Computed values

PBEsol run on tetragonal (P42/nmc) phase of ZrO2 with cation-site V on 12.5% of cation sites and anion-site N on 6.25% of anion sites, σ = 0, single SQS configuration, Zr28V4O60N4 (remark: the same calculation in r2SCAN+rVV10 missed its lab check; the tetragonal cell is distorted, and is tetragonal only on average) finished: average low-frequency dielectric constant at constant strain = 36.5, lowest eigenvalue of the clamped static dielectric tensor = 21.6, intermediate principal value of the clamped static dielectric tensor = 39.8, largest principal static εr at constant strain = 48.1
PBEsol run on polar orthorhombic (Pca21) HfO2 with Ce on 6.25% of the cation sites, (001) film at -1% biaxial strain, one quasi-random Hf30Ce2O64 cell (remark: not checked against measurements) finished: average low-frequency dielectric constant at constant strain = 22.7, static dielectric constant normal to the film at fixed strain = 23.4, mean electronic dielectric constant = 5.32, static dielectric constant for E ∥ a (long axis), clamped cell = 20.2, εb at fixed strain (static) = 24.5, static dielectric tensor component ε33 at fixed strain, with 3 along the polar axis c = 23.4
LDA run on vacancy-compensated Cd-doped Pca2₁ Hf0.5Zr0.5O2, Cd on 3.12% of cation sites and vacancies on 1.56% of O sites, σ = 0, single SQS configuration, Zr16Hf15CdO63 finished: average low-frequency dielectric constant at constant strain = 22.8, static dielectric constant for E ∥ a (long axis), clamped cell = 20.2, εb at fixed strain (static) = 24.5, static dielectric tensor component ε33 at fixed strain, with 3 along the polar axis c = 23.8
HSE06 run on Dy-doped tetragonal (P42/nmc) ZrO2 with Dy on 6.25% of cation sites and compensating vacancies on 1.56% of O sites, σ = 0, single SQS configuration, Zr30Dy2O63 (remark: the same calculation in r2SCAN+rVV10 missed its lab check) finished: average low-frequency dielectric constant at constant strain = 44.0, lowest eigenvalue of the clamped static dielectric tensor = 21.0, intermediate principal value of the clamped static dielectric tensor = 54.4, largest principal static εr at constant strain = 56.5